First-principles data

RPBE//rev-vdW-DF2 gives the reaction Rh(acac)(cod)* + O* → Rh(acac)* + cyclo[CH(O)CH2CH2CHCHCH2CH2CH]* on Rh(100) (acac: acetylacetonate, cod: 1,5-cyclooctadiene) (remark: close to its periodic image, so may depend on the cell's size; only an estimate, as no saddle converged) an activation energy relative to the separately adsorbed reactants of 2.39 eV.